Calculated properties

Crystal  System  Functional  Remark  Bader charge of O (ground state) [e]  Bader charge of O (with the core hole, counting its charge) [e]
α-cristobalite SiO2(101) with 4.9 single silanols per nm²  surface O atom (bonded to Si, and to Hf of the adsorbate; 0.3 Å below the adsorbate-free surface's top heavy atom) beside the adsorbed product of the step O-HfCl3* + MeOH → O-HfCl2(OMe)* + HCl (earlier: HfCl4 binds at O-H and loses Cl as HCl), coverage 0.61 per nm²  r2SCAN on r2SCAN+rVV10 geometries  the product may have lower forms  -1.44  -0.82